Calculated properties

formula	case	functional	remark	result
Nb on Mo's site in free-standing monolayer 2H-MoS2	-	hybrid DFT (HSE06)	-	favored charge state with the Fermi energy at the gap centre -1 e; upper limit of the stable charge-state range 0.00 e; minimum stable defect charge q_min -1 e
conversion of surface-bound cyclo[C(CH2)CCCCHCH] to cyclo[C(CH)CCCCHCH] by O adatoms, with OH* as co-product, on Ru(10-15)	-	rev-vdW-DF2	this method missed its lab check	activation energy relative to the separately adsorbed reactants 1.54 eV
gaseous GaMe2(hfac)	name: (hexafluoroacetylacetonato)dimethylgallium	ωB97X-D3(BJ)	-	zero-point energy EZP 3.823 eV
added Cu atom in a-GeSe2	mean over cells' lowest sites	HSE06 on r2SCAN geometries	not checked against measurements; a learned potential made the glass; the guest binds to a flaw of the glass in some cells; a charge between them is left out, as it didn't stay on the guest	transition level (+/-) above Ev 0.87 eV
Al2O3 layer on the (001) surface of germanium	Ge atom (bonded to 1 H at 1.52 Å and 3 Ge at 2.41 to 2.50 Å; 0.7 Å into the Ge from the interface) in a stack	hybrid DFT (HSE06)	one small model of the interface	Ge IAO charge (ground state) 0.10 e
monoclinic HfO2	Ti in an interstitial position (Ti_i), in its lowest form at each charge	hybrid DFT (HSE06)	not checked against measurements	relaxation volume at charge +3, Fermi level at the top of the valence band 8.9 Å³; relaxation volume in charge state +3 with the Fermi level at the conduction band minimum 9.1 Å³
β-Si3N4(0001) with 6.0 NH2 and 6.0 NH per nm²	reaction N-AlEt2* + NH3 → N-AlEt(NH2)* + C2H6 (co-reactant's ligand exchange; following N-H* + AlEt3 → N-AlEt2* + C2H6; the grafted Al is bonded to one N and two NH2 of the surface), 1.50 nm² cell	RPBE//r2SCAN+rVV10	r2SCAN+rVV10 missed its lab check on barriers; a higher saddle may lie on the way; a lower path may exist	ΔE‡ (from the adsorbed state) 1.72 eV; saddle-point energy relative to the separated reactants 1.72 eV; reverse activation energy from the adsorbed products 2.74 eV
amorphous In-Ga-Zn oxide (In:Ga:Zn = 1:1:2)	O atom (neighbours Ga at 1.81 Å (which has 3 O), Zn at 1.99 Å (4 O), In at 2.10 Å (6 O); 2.8 Å from the defect) at an O vacancy (charge +1; the missing O was bonded to 2 Ga and 1 Zn; nearest metals Ga at 1.5 Å, Ga at 1.8 Å, Zn at 2.0 Å, In at 3.2 Å and Zn at 3.2 Å)	DFT (r2SCAN)	not checked against measurements; a learned potential made the glass; the structure isn't a minimum in HSE06; this form is never the stable one in HSE06	¹⁷O Fermi contact term -21.7 MHz; principal value of A(¹⁷O) with the smallest magnitude -10.1 MHz; principal value of A(¹⁷O) with the second-largest magnitude -10.8 MHz; largest-magnitude principal component of the oxygen-17 hyperfine interaction -44.2 MHz